Q: What does r2SCAN meta-GGA give for Cu25Al7 (Fm-3m, no. 225)?
A: The net magnetization is 0.00 Bohr magnetons per atom.

Q: What does r2SCAN+rVV10 give for CoMnSe3 (Pmn21, no. 31) (remark: the magnetic order is undecided)?
A: The net magnetization is 0.20 Bohr magnetons per atom.

Q: What does r2SCAN+rVV10 give for Au4S (Pm, no. 6)?
A: The net magnetization is 0.00 Bohr magnetons per atom.

Task: estimate the r2SCAN+U result for MnZrF8 (C2) (remark: the magnetic order is undecided).
Answer: net magnetization 0.30 Bohr magnetons per atom

Task: estimate the r2SCAN meta-GGA result for PdB (C2/m, no. 12).
Answer: net magnetization 0.00 Bohr magnetons per atom

Task: estimate the r2SCANh result for GaAlTe2 (Cmc21, no. 36).
Answer: net magnetization 0.00 Bohr magnetons per atom

Task: estimate the r2SCAN+rVV10 result for CuGa2RhS5 (Pc, no. 7).
Answer: net magnetization 0.00 Bohr magnetons per atom

Task: estimate the r2SCAN meta-GGA result for Mo4CrFe3Pt8 (P4/mmm, no. 123).
Answer: net magnetization 0.44 Bohr magnetons per atom

Q: What does r2SCAN+rVV10 give for La2BiS5 (I4/mmm) (remark: the magnetic order is undecided)?
A: The net magnetization is 0.00 Bohr magnetons per atom.

Q: What does r2SCAN meta-GGA give for Ca4As6O19 (I23, no. 197)?
A: The net magnetization is 0.00 Bohr magnetons per atom.

Q: What does r2SCAN+rVV10 give for ScHfMnCo3 (R3m, no. 160)?
A: The net magnetization is 0.89 Bohr magnetons per atom.

Task: estimate the r2SCAN meta-GGA result for LiNb2B6 (P6/mmm, no. 191).
Answer: net magnetization 0.00 Bohr magnetons per atom